Calculated properties

compound; space group; system; method; remark; result
cubic Mo; Im3̄m, no. 229; fluorine atoms randomly occupying molybdenum lattice sites, 6.0 defects per 100 lattice sites; DFT-PBEsol; many defects may have changed form on relaxing; "shortest distance from F to the nearest F 2.18 Å; shortest distance from F to the nearest Mo 2.04 Å; shortest distance from Mo to the nearest Mo 2.46 Å"
cubic W; Im3̄m, no. 229; fluorine atoms randomly occupying tungsten lattice sites, 3.0 defects per 100 lattice sites; DFT-PBEsol; many defects may have changed form on relaxing; "shortest distance from F to the nearest F 2.23 Å; shortest distance from F to the nearest W 2.11 Å; shortest distance from W to the nearest W 2.57 Å"